DFT results

F located at the Σ5 (001) twist grain boundary of fcc Rh, one impurity atom per 0.72 nm²
functional: r2SCAN meta-GGA
remark: this method missed its lab check
E_seg,min (from a bulk Rh substitutional site, negative if bound): -1.37 eV